Computed values

trigonal Cu2AuSn2 in P3m1, trigonal was studied in PET-OMat-S (machine-learned potential), where its elastic constant C44 equals 10.74 GPa and its Poisson's ratio (Hill average) equals 0.454.

Within PET-OMat-S (machine-learned potential), rhombohedral WMo6 in R-3m, rhombohedral is found to have an elastic constant C44 of 129.4 GPa, a Poisson's ratio (Hill average) of 0.301, a longitudinal speed of sound in a polycrystal of 5.999 km/s, a transverse speed of sound in a polycrystal of 3.198 km/s and an elastic Debye temperature of 423.6 K.

Hf4SbC2As in P-6m2 was studied in MACE-MPA-0 (machine-learned potential), where its elastic constant C44 equals 109.7 GPa, its Poisson's ratio (Hill average) equals 0.276, its longitudinal speed of sound in a polycrystal equals 4.925 km/s, its transverse speed of sound in a polycrystal equals 2.741 km/s and its elastic Debye temperature equals 356.5 K.

In4PBi2Sb in P-4m2 was studied in PET-OMAD-S (machine-learned potential), where its elastic constant C44 equals 23.22 GPa, its Poisson's ratio (Hill average) equals 0.319, its longitudinal speed of sound in a polycrystal equals 3.171 km/s, its transverse speed of sound in a polycrystal equals 1.634 km/s and its elastic Debye temperature equals 168.8 K.

Within Stillinger-Weber (force field), rhombohedral Cd7S3SeTe3 in R3m, rhombohedral is found to have an elastic constant C44 of 25.57 GPa, a Poisson's ratio (Hill average) of 0.272, a longitudinal speed of sound in a polycrystal of 3.913 km/s, a transverse speed of sound in a polycrystal of 2.190 km/s and an elastic Debye temperature of 236.5 K.

Within MACE-MPA-0 (machine-learned potential), rhombohedral BaCaS2O8 in R-3, rhombohedral is found to have an elastic constant C44 of 30.82 GPa, a Poisson's ratio (Hill average) of 0.270, a longitudinal speed of sound in a polycrystal of 4.619 km/s, a transverse speed of sound in a polycrystal of 2.594 km/s and an elastic Debye temperature of 351.5 K.

HfZrCu in P4/mmm was studied in PET-OMat-S (machine-learned potential), where its elastic constant C44 equals 64.21 GPa, its Poisson's ratio (Hill average) equals 0.306, its longitudinal speed of sound in a polycrystal equals 4.223 km/s, its transverse speed of sound in a polycrystal equals 2.233 km/s and its elastic Debye temperature equals 278.1 K.

Pt2CuAl6 in P-3m1 was studied in PET-OMAD-S (machine-learned potential), where its elastic constant C44 equals 38.04 GPa, its Poisson's ratio (Hill average) equals 0.330, its longitudinal speed of sound in a polycrystal equals 4.934 km/s, its transverse speed of sound in a polycrystal equals 2.486 km/s and its elastic Debye temperature equals 325.1 K.